Computed values

Within PBEsol, alpha-PtO2 (P-3m1) is found to have a harmonic average of the effective mass of holes over crystal directions of 2.323 m_0.

A nanosheet of SnPtS2Se2 (P2/m) (1L nanosheet) was studied in PBE+D3(BJ), where its harmonic average of the effective mass of holes over crystal directions equals 0.517 m_0.

In2GaSe3 (P1) was studied in LDA, where its harmonic average of the effective mass of holes over crystal directions equals 0.121 m_0.

Within PBE+D3(BJ), a sheet of WMo2S4Se2 (Cm) (2 layers) is found to have a harmonic average of the effective mass of holes over crystal directions of 1.056 m_0.

Within r2SCAN, ordered Cd0.5Mg0.5Te (P-4m2) is found to have a harmonic average of the effective mass of holes over crystal directions of 0.336 m_0.

Within mBJ, ordered MgSi0.5Ge0.5O3 (Cm) (remark: doubtful) is found to have a harmonic average of the effective mass of holes over crystal directions of 5.001 m_0.

Within TPSS, a nanosheet of MgCl2 (Pmma) (3L) is found to have a harmonic average of the effective mass of holes over crystal directions of 1.070 m_0.

ordered Mg0.5Cd0.5SiAs2 (I-4) was studied in r2SCAN, where its harmonic average of the effective mass of holes over crystal directions equals 0.248 m_0, its Γ-point frequency of the computational cell's topmost phonon branch equals 390.4 1/cm and its excess enthalpy over a mechanical mixture of I-42d CdSiAs2 and I-42d MgSiAs2 equals -1.741 meV atom⁻¹.

Within r2SCAN, NaSbTeSe (P2/m) (remark: doubtful) is found to have a harmonic average of the effective mass of holes over crystal directions of 0.579 m_0.

A nanosheet of ordered Hf0.5Zr0.5NCl (C2/m) (1L nanosheet) was studied in rev-vdW-DF2, where its harmonic average of the effective mass of holes over crystal directions equals 8.183 m_0.

Within PBE, ordered In1.5Al0.5O3 (R3) (remark: doubtful) is found to have a harmonic average of the effective mass of holes over crystal directions of 1.676 m_0.

Within PBE, ordered Sc0.8Al0.2N (Immm) (remark: doubtful: the gap is so narrow that the bands may be inverted) is found to have a harmonic average of the effective mass of holes over crystal directions of 0.325 m_0.

ordered Al0.75Ga0.25H3 (R-3m) was studied in PBEsol, where its harmonic average of the effective mass of holes over crystal directions equals 0.601 m_0, its Hill shear modulus equals 30.53 GPa, its Young's modulus E in the Hill approximation equals 70.03 GPa, its Γ-point frequency of the computational cell's topmost phonon branch equals 1879 1/cm, its excess enthalpy over a mechanical mixture of Fd-3m AlH3 and Fd-3m GaH3 equals 9.452 meV atom⁻¹ and its ν_H equals 0.147.

ordered Hf0.25Zr0.75PI (P3m1) was studied in PBE+D3(BJ), where its harmonic average of the effective mass of holes over crystal directions equals 1.066 m_0, its Hill shear modulus equals 24.06 GPa, its Young's modulus E in the Hill approximation equals 57.93 GPa, its stiffness matrix element C11 equals 95.44 GPa, its stiffness matrix element C12 equals 20.93 GPa and its stiffness matrix element C13 equals 7.84 GPa.

ordered Hf0.5Ti0.5S2 (Pc) was studied in PBE, where its harmonic average of the effective mass of holes over crystal directions equals 0.395 m_0, its Hill shear modulus equals 39.40 GPa, its Young's modulus E in the Hill approximation equals 100.5 GPa, its ν_H equals 0.275 and its polycrystalline P-wave velocity equals 4.996 km/s.

PbZnSe2 (R3m) was studied in PBE+D3(BJ), where its harmonic average of the effective mass of holes over crystal directions equals 0.394 m_0.